compound & symmetry & system & functional & remark & azimuthally averaged tensile surface stress [N/m] \\
\hline
Al$_{3}$Ba$_{3}$P$_{5}$ & R$\bar{3}$c & (01$\bar{1}$2)-oriented surface, top layer Al, then P and Ba & r2SCAN+rVV10 & - & 0.6 \\
Hg3Bi4Sb2 & P-1 & (011) surface, ending in half a plane of Hg over Bi2Sb, pattern: 2 of 2 that end so & r2SCAN+rVV10 & - & -0.5 \\
I$_{4}$LaSr & C2/c & (110)-oriented surface, top layer SrI, then I & r2SCAN+rVV10 & - & 0.2 \\
Ba3O & Cmme & (001) surface, ending in Ba over 2 Ba & r2SCAN+rVV10 & - & 0.1 \\
BaGe & Cmcm & (001)-oriented surface, top layer BaGe, then BaGe & r2SCAN meta-GGA & - & 0.9 \\
MgO$_{6}$Pb$_{2}$W & Fm$\bar{3}$m & (110)-oriented surface, top layer 2 O, then Pb$_{2}$MgWO$_{2}$ & r2SCAN meta-GGA & - & 0.4 \\
alpha2-AlTi$_{3}$ & - & (10$\bar{1}$1)-oriented surface, top layer TiAl, then 2 Ti & r2SCAN meta-GGA & - & 1.5 \\
GaRhTh & P$\bar{6}$2m & (10$\bar{1}$0)-oriented surface, top layer Th, then Rh & r2SCAN meta-GGA & - & 1.5 \\
Cu$_{2}$HfIn & Fm$\bar{3}$m & (111)-oriented surface, top layer a half-occupied layer of In, then Cu & r2SCAN meta-GGA & - & 2.5 \\
Pd3Pt2Ag & P4/mmm & (101) surface, ending in PdPt over PdAg & r2SCAN meta-GGA & - & 1.8 \\
O$_{8}$RhSr$_{4}$Ta & Cmmm & (021)-oriented surface, top layer a half-occupied layer of Rh, then O & r2SCAN meta-GGA & - & -0.2 \\
C$_{4}$FeY$_{2}$ & Ibam & (010)-oriented surface, top layer Y, then C & r2SCAN meta-GGA & - & 2.1 \\
V7O13 & P-1 & (001) surface, ending in O over V2O, O and O & r2SCAN meta-GGA & - & 1.1 \\
C49 Si$_{2}$Zr & - & (001)-oriented surface, top layer a half-occupied layer of Si2Zr, then Si2Zr & r2SCAN meta-GGA & - & 1.5 \\
Zn2Sn2As3P & C2 & (001) surface, ending in half a plane of As over Zn & r2SCAN+rVV10 & - & 1.4 \\
AgGaS$_{4}$Zn$_{2}$ & I$\bar{4}$2m & (001)-oriented surface, top layer a half-occupied layer of Zn, then 2 S & r2SCAN meta-GGA & - & -0.3 \\
C$_{8}$H$_{8}$NO$_{9}$Pr & P$\bar{1}$ & (1$\bar{1}$0)-oriented surface, top layer a half-occupied layer of H, then C, H, HO, 2 H, CO, C and CHO$_{3}$ & r2SCAN+rVV10 & 4f levels left out & 0.6 \\
CsCl-type MnV & - & (110)-oriented surface, top layer MnV, then MnV & r2SCAN meta-GGA & - & -0.1 \\
Au$_{2}$Bi$_{2}$Ca$_{3}$ & Cmmm & (100)-oriented surface, top layer Au2Bi2Ca3, then Au2Bi2Ca3 & r2SCAN+rVV10 & - & 0.3 \\
B20 MnSi & P2$_{1}$3 & (110)-oriented surface, top layer Si, then MnSi & r2SCAN meta-GGA & - & 1.3 \\
KY2CuS4 & Cmcm & (100) surface, ending in KY2CuS4 over KY2CuS4 & r2SCAN meta-GGA & - & 0.3 \\
BaLa4Cu4FeO13 & P4/m & (100) surface, ending in half a plane of Ba over CuO & r2SCAN meta-GGA & - & 2.1 \\
AlY$_{2}$ & Pnma & (001)-oriented surface, top layer Y, then Al & r2SCAN meta-GGA & - & 1.0 \\
BaCoS$_{2}$ & P$\bar{1}$ & (010)-oriented surface, top layer S, then Ba & r2SCAN meta-GGA & - & 0.7 \\
AlMg$_{4}$Sc$_{3}$ & Immm & (013)-oriented surface, top layer a half-occupied layer of Al, then Mg & r2SCAN meta-GGA & - & 1.5 \\
As$_{2}$La$_{2}$Pt & P6$_{3}$/mmc & (10$\bar{1}$2)-oriented surface, top layer La, then a half-occupied layer of Pt and As & r2SCAN+rVV10 & - & 0.1 \\
Ta2AlC MAX phase & P63/mmc & (10-10) surface, ending in half a plane of C over Ta2Al & r2SCAN meta-GGA & - & 1.6 \\
B$_{2}$Fe$_{4}$MnSi & I4/mcm & (101)-oriented surface, top layer a half-occupied layer of Si, then Fe & r2SCAN meta-GGA & - & 1.7 \\
C$_{16}$H$_{36}$Ag$_{2}$N$_{4}$O$_{5}$ & C2 & (001)-oriented surface, top layer H, then H, CH, CH (out of CH$_{2}$) and H & r2SCAN+rVV10 & - & 0.0 \\
Ni$_{7}$Si$_{8}$ & P2/m & (100)-oriented surface, top layer a half-occupied layer of Ni, then Ni and Si & r2SCAN meta-GGA & - & -0.4 \\
AuInY$_{2}$ & P4/mmm & (102)-oriented surface, top layer Y, then AuIn & r2SCAN meta-GGA & - & 1.6 \\
B$_{3}$Cr$_{5}$ & I4/mcm & (001)-oriented surface, top layer a half-occupied layer of B, then 2 Cr & r2SCAN meta-GGA & - & 0.3 \\